Computed values

crystal; symmetry; case; method; result
MgZn₃O₄; #156; -3.6% equibiaxial strain in (112̄0), other strain components zero; GGA-PBEsol; "⟨dNN⟩ 1.925 angstrom; minimum first-shell distance around Zn 1.927 angstrom; maximum distance from Zn to its first-shell neighbors 1.948 angstrom"
MnFe₂Ni₃; #10; +3% equibiaxial strain in (001), other strain components zero; GGA-PBE; "⟨dNN⟩ 2.509 angstrom; minimum first-shell distance around Fe 2.448 angstrom; maximum distance from Fe to its first-shell neighbors 2.668 angstrom"
titanium diselenide (TiSe₂); #164; in the SnSe₂ lattice; PBE+D3(BJ); "⟨dNN⟩ 2.631 angstrom; avg. NN distance at the Ti site (6 neighbors) 2.631 angstrom"
In₃GaN₄; #6; +1.6% [010] uniaxial strain, lateral dimensions fixed; GGA-PBEsol; "⟨dNN⟩ 2.060 angstrom; minimum first-shell distance around In 2.132 angstrom; maximum distance from In to its first-shell neighbors 2.209 angstrom"